First-principles data

bare rhodium (111) substrate, band of the Al-Cl stretch of Cl bonded to Al (one mode per cell) at the reacting site after the step AlCl3 → AlCl2* + Cl*, 1.0 nm² cell by r2SCAN+rVV10 (remark: the product may have lower forms) => average length of the stretching bonds 2.097 Å, Cartesian IFC between the bonded atoms in the bond direction 14.3 eV/Å²
surface reaction of adsorbed ScBr2 with adsorbed H, giving adsorbed ScBr and HBr, on the mixed Sc/Si-terminated (010) face of ScSi with axes ordered c < a < b by harmonic transition-state theory on optB88-vdW//rev-vdW-DF2 (remark: the same calculation in rev-vdW-DF2 missed its lab check on barriers; no saddle, and the path may rise further) => log10 of the forward rate constant in s⁻¹ at 200 °C, per site at unit coverages -22.7, log10 of the forward rate constant in s⁻¹ at 300 °C, per site at unit coverages -16.2, log10 of the forward rate constant in s⁻¹ at 400 °C, per site at unit coverages -11.7
ditungsten nitride in I41/amd, freestanding [100]-oriented nanowire, 0.8 nm in diameter,, 18 atoms per repeat, as W12N6, 300 K, current along the wire, by projection on atomic spheres by r2SCAN (remark: partly reconstructed from the ideal cut) => fraction of the ballistic conductance carried by undercoordinated atoms 55.0 %
gaseous SiMe3(NEtMe), name: (ethylmethylamino)trimethylsilane by G0W0@ωB97X-D3(BJ)//ωB97X-D3(BJ) => EB of occupied level 1 (numbered from the HOMO, degenerate levels grouped) 8.2 eV, EB of occupied level 2 (numbered from the HOMO, degenerate levels grouped) 10.9 eV, EB of occupied level 3 (numbered from the HOMO, degenerate levels grouped) 11.6 eV, EB of occupied level 4 (numbered from the HOMO, degenerate levels grouped) 12.4 eV, EB of occupied level 5 (numbered from the HOMO, degenerate levels grouped) 13.1 eV, EB of occupied level 6 (numbered from the HOMO, degenerate levels grouped) 13.5 eV
reaction [In(C3H4N2)2(H2O)4]³⁺ ⇌ [In(C3H4N2)2(OH)(H2O)3]²⁺ + H⁺ in aqueous solution, ligand, in any protonation state: imidazole by PBE0-D3(BJ)/SMD//B3LYP-D4 with no outer waters and a literature proton hydration energy (remark: the same calculation in ωB97M-V/SMD missed its lab check; the method's mean absolute error on like measurements is 4.1 log units) => acid dissociation constant (pKa) at 25 °C 1.4
surface step Al(CH3)3* + CuI* → Al(CH3)3I* + Cu* on the Al/Cu-terminated (101) surface of θ-CuAl2 by r2SCAN+rVV10//rev-vdW-DF2 (remark: this method puts whole depositions too far uphill) => energy change of the surface reaction, each species adsorbed on its own 0.44 eV
reaction CH4* → CH3* + H* on Ir(211) precovered with 8.2 CH3 per nm², 1.09 nm² cell by rev-vdW-DF2 (remark: the barrier may be too high, as the path starts above the reactants' lowest state) => r(C···H) of the scissile bond in the transition structure 1.43 Å, magnitude of the imaginary vibrational wavenumber at the saddle point, slab kept rigid 787 cm^-1, Q_ads^TS (Bader, net) 0.00 e, ZPE difference between transition state and initial state -0.08 eV
zinc-blende indium(III) phosphide, defect pair of a Cd dopant on an In site and a P vacancy, in its lowest form at each charge by HSE06 => (+2/0) charge transition level above the VBM at -1.5% hydrostatic volume change 0.385 eV, (+2/0) charge transition level above the VBM at +1.5% hydrostatic volume change 0.603 eV, defect level (+2/0) above Ev with -2% biaxial strain in the (001) plane, in the energetically preferred orientation 0.247 eV, defect level (+2/0) above Ev with +2% biaxial strain in the (001) plane, in the energetically preferred orientation 0.485 eV, defect level E(+2/0) − Ev in the most stable orientation, uniaxially stressed along [110] to -1% strain 0.390 eV, defect level E(+2/0) − Ev in the most stable orientation, uniaxially stressed along [110] to +1% strain 0.496 eV
clean Si(001)-2×1, reaction SiH2Br2(g) → SiH2Br* + Br* (dissociative adsorption; the two halves go to the two atoms of one dimer) at whichever two nearby dimer atoms give the lowest path (bare Si and bare Si), 2.36 nm² cell by transition-state theory on rev-vdW-DF2//r2SCAN+rVV10 (remark: r2SCAN+rVV10 missed its lab check on barriers) => log10 of the rate constant in s⁻¹ from the adsorbed state at 800 °C 11.4, log10 of the rate constant in s⁻¹ from the adsorbed state at 1000 °C 11.5
O vacancy with added N near the amorphous SiO2/amorphous InGaZnO4 interface, 5.6 Å into the amorphous SiO2 from interface 1 by r2SCAN (remark: one site in one model; a lower state of another sort isn't counted; not checked against measurements) => binding energy of N relative to a free N atom (positive if bound), charge state +2 before and after binding 0.69 eV, binding energy Eb referenced to an isolated N atom, positive for a bound state, for the Fermi level at the valence band maximum of amorphous InGaZnO4 0.69 eV, E_bind of N (isolated-atom reference, positive = stable against loss of the atom), EF at mid-gap of amorphous InGaZnO4 1.43 eV, binding energy of N relative to a free N atom (positive if bound), Fermi level at the CBM of amorphous InGaZnO4 2.94 eV
bare molybdenum (110) substrate, band of the rock of CH3 bonded to two Mo and Pt (2 modes per cell) at the reacting site after the step Pt(MeCp)Me3 → Pt(MeCp)Me2* + Me*, 1.1 nm² cell by r2SCAN+rVV10 (remark: not checked against measurements; other bonds also changed, which the equation doesn't show; the product may have lower forms) => IR band intensity per simulation cell (electric field along the surface normal) 0.2 km/mol
wurtzite gallium(III) nitride, defect pair of a Mn dopant on a Ga site and a Ga vacancy, in its lowest form at each charge by DD-r2SCAN (remark: the spin is unsure; not checked against measurements) => relaxation volume in charge state 0 3.2 Å^3, biaxial strain coefficient of the formation energy, (001) plane, tensile strain positive, charge state q = 0 -114 meV/%, dE_f/dε for uniaxial stress ∥ [100] (ε > 0 in tension, q = 0, min. over orientations) -50 meV/%, maximum ∂E_form/∂ε over orientations, uniaxial tension along [100] with lateral relaxation, charge state 0 -33 meV/%
amorphous indium-gallium oxide (1:2 In:Ga), H atom (of a hydroxyl; nearest O at 0.995 and 1.69 Å; its O has Ga at 1.97 Å (which has 4 O), In at 2.21 Å (6 O), In at 2.42 Å (6 O)) at interstitial H (charge +1; as a hydroxyl; nearest metals Ga at 2.3 Å, In at 2.6 Å, In at 2.6 Å, Ga at 2.7 Å and Ga at 2.7 Å) by r2SCAN (remark: such values missed their lab check, which had only other elements; a learned potential made the glass) => ²H quadrupole coupling constant C_Q 0.201 MHz, ηQ 0.04
m-hafnium dioxide, defect pair of a Ti dopant on a Hf site and the H interstitial, net spin 1 μB at charge -2 and 2 μB at charge -3 by DD-r2SCAN + one-dimensional multiphonon theory with HSE06 coupling (remark: the pair isn't bound at some charges; such values missed their lab check badly, and real capture can be far faster) => σn(T = 300 K) for direct multiphonon capture of an electron at a defect of charge -2 1e-18 cm²
Ge(111) terminated with 1 ML H (one per top Ge atom) and loaded with 1.6 HF/nm², 1.25 nm² cell by RPBE//r2SCAN+rVV10 (remark: a rebuilt layer, which a real surface needn't reach; r2SCAN+rVV10 missed its lab check on level shifts) => change in vacuum level on surface modification, aligned to the potential in the slab interior 0.56 eV
a-SiC:H (42 at.% H, Si40C44H60), reaction Si-H + H2S → Si-SH + H2 of one molecule with one Si-H bond, at one 1.49 Å bond picked for a low product, with the attacked Si bonded to 1 H and 3 C, and the leaving H to 1 Si by PBE0-D3(BJ) on r2SCAN+rVV10 geometries (remark: the same calculation in r2SCAN+rVV10 missed its lab check on reaction energies; the glass is a bond-switching model) => overall reaction energy from the separated molecule and glass to the reacted glass and gaseous by-product (negative if exothermic) -0.79 eV
(0001)-oriented β-Si3N4 with 6.0 NH2 and 6.0 NH surface species per nm², band of the antisymmetric Mo-C stretch of C bonded to Mo and O (3 modes per cell) at the reacting site after the step Mo(CO)6 → Mo(CO)5* + CO, 1.5 nm² cell by PBEsol (remark: such values missed their lab check in r2SCAN+rVV10; the product may have lower forms; less sure, as it couples to atoms that were held) => intensity-weighted mean harmonic frequency 408 cm^-1
product complex of the gas-phase protonolysis PtF6 + CH3C(O)OH → Pt(CH3C(O)O)F5 + HF, triplet by ωB97X-D3(BJ) => d(H–F) for the bond formed by the reaction 0.95 Å, H–F Mayer BO (bond made in the reaction) 0.90
argutite (germanium oxide), defect pair of a Ga dopant on a Ge site and the H interstitial, charge 0, atom: O with 2 Ge at 1.86 Å and 1 Ga at 1.94 Å, 1.9 Å from the defect by PBEsol ΔSCF on r2SCAN geometries (remark: such values missed their lab check) => O 1s core-level shift (CLS) referenced to the ideal bulk crystal -0.44 eV
Al(CH3)3Cl(a) → Al(CH3)3(a) + Cl(a) on the Al-terminated (10-11) face of Ni2Al3 by RPBE//rev-vdW-DF2 (remark: this method puts whole depositions too far uphill) => energy change of the surface reaction, each species adsorbed on its own -0.20 eV
Ca interstitial in hydrogenated amorphous silicon carbonitride (a-SiCN:H, 21 at.% H), charge +2, Fermi level at mid-gap, mean over cells' lowest sites by DD-PBE0 on r2SCAN geometries (remark: not checked against measurements; the glass is a bond-switching model; the guest binds to a flaw of the glass in some cells; the glass settled further in some cells) => solution energy relative to a free calcium atom -3.76 eV
monoclinic zirconium oxide, defect pair of a Ga dopant on a Zr site and a N dopant on an O site, charge +1, spin 1/2, on the O site with 3 Zr at a mean 2.09 Å, about C1 symmetry, nucleus: Zr with 7 O at 2.02 to 2.37 Å, 3.29 Å from the atom with the most spin by PBEsol on HSE06 geometries (remark: this charge is never the stable one; the isotropic part is numerically unsure by about 3 MHz; the isotropic part lacks core polarization) => ⁹¹Zr isotropic hyperfine coupling constant -8.84 MHz
diamond-structure Si (Fd-3m) in which V replaces 1.56% of the atoms (N_V = 7.7×10²⁰ cm⁻³), periodic array of neutral dopants, at the undoped r2SCAN lattice, no spin-orbit coupling by LAK on r2SCAN geometries (remark: not checked against measurements) => mean position of the minority-spin V d resonance in the conduction band with respect to the valence band top 1.82 eV, minority-spin V d resonant band minimum in the conduction band relative to the VBM 1.24 eV, top of the minority-spin-channel V d band inside the conduction band, referenced to the VBM 2.70 eV, occupancy of the minority-spin V d resonance in the conduction band 0.0 %, V projection of the minority-spin V d-like band in the CB 52 %
α-quartz SiO2 in P3221, Al on Si's site next to interstitial Na, charge -1, spin 1/2, about C1 symmetry by DD-PBE0 on HSE06 geometries (remark: this charge is never the stable one) => net spin magnetization summed over all Al sites 0.00 electrons, net spin magnetization summed over all Na sites 0.00 electrons, net spin magnetization summed over all O sites 0.41 electrons, net spin magnetization summed over all Si sites 0.58 electrons